Calculated properties

r2SCAN run on purple plague (AuAl2), Ge dopant on an Al site, substituted fraction x = 1/16 finished: lattice parameter a = 6.010 angstrom, ⟨d⟩ from the doped site to its 4 NNs = 2.632 angstrom, per-atom volume change ΔV/V0 = 0.241 %
PBEsol run on Au2GeSb [#59] finished: formation energy from the elements = 0.0 eV/atom